V_Si^{×} (next to 2 Co, 2 Ni and 6 Si) in CoNi3Si8 in Cmmm, no. 65 (24-site supercell) was studied in DFT (PBE), where its average DOS within approximately ±0.4 eV of the Fermi level equals 0.285 states/eV per atom.
Within DFT (PBE), Y2In2AlGa3O12 in R3, no. 146 is found to have a CBM effective mass of 0.30 m₀.